Simulation summary

compound & case & functional & remark & net Ru growth per cycle (100 °C) [atoms/nm²] & net Ru growth per cycle (200 °C) [atoms/nm²] & net Ru growth per cycle (300 °C) [atoms/nm²] & net Ru growth per cycle (400 °C) [atoms/nm²] \\
\hline
Ru growth on Ru(0001) by thermal ALD with alternating pulses of Ru(DMPD)2 and (CH$_3$)$_3$CNH$_2$ & doses: 10 Pa for 2 s then 100 Pa for 10 s, with 5 s purges, dmpd: 2,4-dimethylpentadienyl & a mean-field microkinetic model on rev-vdW-DF2 (worse than guessing on published processes) & this model missed its lab check; the model has no sink for the precursor's carbon, so any that stays limits growth; no growth of Ru, with solid C favoured; that may be false, as this functional puts deposition too far uphill & 0.00 & 0.00 & 0.00 & 0.00 \\